DFT-HSE06 predicts that AlFe3Mg11Ag11O3F39 (P1) has a calculated Eg (direct) of 2.46 eV.
DFT-r2SCAN gives Ga3CuO5 (P2_1) an atomic volume of 11 Å³ per atom.
r2SCAN+rVV10 gives Ga2NiCo2 (I4/mmm) a magnetization M of 0.6 μ_B/atom.
r2SCAN+rVV10 gives the AuAs2P (110) surface (I-42d) an electron work function of 5.2 eV.